HfZrMoO6 [Cm]
functional: DFT-LDA
magnetic moment: 0.2 μB per atom

CuAs2O6 [P-1]
functional: WC
magnetic moment: 0.1 μB per atom